Simulation summary

C5H6N3Br (space group #2) was studied in hybrid DFT (HSE06), where its calculated band gap Eg equals 3.75 eV. the palladium silver antimonide Pd6AgSb (space group #123) was studied in DFT (r2SCAN), where its volume per atom equals 15.8 Å³ per atom. Within r2SCAN + SOC, Ba2CdSe3 (space group Pnma) is found to have a r²SCAN bandgap including SOC of 2.09 eV. KAcSiS4 (space group #11) was studied in r2SCAN + SOC, where its r²SCAN bandgap including SOC equals 3.30 eV. The 151Eu Mössbauer spectrum of EuMg3Ge3 (space group Cmcm) was studied in DFT (r2SCAN), where its Eu isomer shift δ (vs. EuF3) equals -11.1 mm/s, its signed quadrupole coupling constant (QCC) of Eu equals -1.48 mm/s, its electric field gradient Vzz at Eu equals -1.17 ×10²¹ V/m² and its electric field gradient asymmetry η at the europium nucleus equals 0.66. Within DFT (r2SCAN), the iron beryllium silicide FeBeSi (space group #43) is found to have an a-axis hole effective mass of 1.8 mₑ, a m*h,∥c of 4.8 mₑ and an effective hole mass parallel to b of 5.7 mₑ. Within DFT (r2SCAN), KZn3(CO3)4 (space group R32) is found to have a volume per atom of 10.7 Å³ per atom. Within r2SCAN+U, the magnesium manganese oxide Mg4Mn9O13 (space group #160) is found to have a distance between the nearest magnesium and oxygen atoms of 2.13 Å and a distance between the nearest manganese and oxygen atoms of 2.21 Å. AgCr4SnSe8 (space group F-43m) was studied in DFT (r2SCAN), where its electric field gradient Vzz at Ag equals 0.00 ×10²¹ V/m², its electric field gradient Vzz at Cr equals -1.45 ×10²¹ V/m², its electric field gradient asymmetry η at the chromium nucleus equals 0.00, its Cr quadrupolar coupling constant CQ (absolute value) equals 5.27 MHz, its highest nuclear quadrupole resonance frequency of chromium equals 2.64 MHz and its electric field gradient Vzz at Sn equals 0.00 ×10²¹ V/m². Within r2SCAN+rVV10, the barium tungsten sulfide BaWS4 (space group #88) is found to have a distance between the nearest tungsten and sulfur atoms of 2.19 Å and a distance between the nearest barium and sulfur atoms of 3.22 Å. Within DFT (r2SCAN), Li4YNp3Se8 (space group R-3m) is found to have a me* of 0.47 mₑ. Within r2SCAN+rVV10 shifted to the HSE06 gap, tin(II) monofluorophosphate (space group #14) is found to have a n at 589 nm along the indicatrix axis 28° from the crystallographic c axis of 1.78, a refractive index nb at 589 nm of 1.81 and a n(589 nm) at 36° from the a axis of 1.84.